Calculated properties

## a-InGaZnO4 at a low density of 4.75 g/cm³, O atom (bonded to 2 In and 1 Zn; 2.90 Å from the defect) at interstitial H (charge -1; as H on metal; nearest metals Zn at 1.6 Å, In at 2.1 Å, Zn at 2.1 Å, Ga at 3.0 Å and In at 3.2 Å)
r2SCAN results
remark: not checked against measurements; a learned potential made the glass; usually not the lowest form at this charge; without the cell's charged background, about 0.2 eV higher per unit of positive charge; with the core hole its sign may differ
initial-state oxygen 1s core-electron binding energy minus its mean value in the film without defects: -0.16 eV
change in the atom's initial-state O 1s binding energy on introducing the defect: -0.06 eV